Computed values

At the HISS level, NaYIn2Br6 (space group R3) (+3.6% shear strain between [0001] and [11-20]) shows a theoretical smallest valence-to-conduction band gap at the same k-point of 4.560 eV, an E_strained − E_unstrained of 0.899 meV per atom and a shear stress component of 0.225 GPa. At the hybrid DFT (HSE06) level, zirconium platinum gallium antimonide (Zr2Pt2GaSb) (space group I-42d) shows a theoretical smallest valence-to-conduction band gap at the same k-point of 1.406 eV. According to hybrid DFT (HSE06), ordered Mg0.25Cd0.75S (space group P3m1) has a theoretical smallest valence-to-conduction band gap at the same k-point of 2.538 eV. According to hybrid DFT (HSE06), silver cadmium aluminum sulfide (AgCd2AlS4) (space group I-42m) has a theoretical smallest valence-to-conduction band gap at the same k-point of 2.519 eV.